{"formula": "Zr2Nb2AlGa", "sg": "Cmcm", "xc": "r²SCAN+SOC", "remark": "doubtful: the cell and its end members may not have kept one structure", "mixing energy relative to ZrNbGa and ZrNbAl in the I4/mmm structure [meV atom⁻¹]": 1.857}
{"formula": "ordered ZrNbAl0.25Ga0.75", "sg": "Amm2", "xc": "r²SCAN", "remark": "doubtful: the cell and its end members may not have kept one structure", "mixing energy relative to ZrNbGa and ZrNbAl in the I4/mmm structure [meV atom⁻¹]": 0.779}